Simulation summary

Crystal	Case	Method	Shortest bond from adsorbate N to surface Zr [Å]	Shortest bond from adsorbate H to surface Zr [Å]	Shortest bond from adsorbate Si to surface N [Å]	Largest change in Si-H bond length on adsorption [Å]	Largest change in Si-N bond length on adsorption [Å]	Largest change in C-N bond length on adsorption [Å]
SiH3(NMe2) adsorbed on bare ZrN(100)	coverage 0.73 per nm², intact	r²SCAN+rVV10	2.58	2.16	1.75	0.128	0.104	0.019